With SCAN+rVV10, we obtain for V2FeS4 (Pm) (remark: doubtful: it includes the strain energy of another functional's geometry) a mixing energy relative to V3S4 and Fe3S4 in the P63/m structure of 18.78 meV atom⁻¹.